Calculated properties

When CaCdO2 in R-3m, no. 166 is calculated with r²SCAN, averaged at 300 K, the mean hole mass is 1.087 mₑ.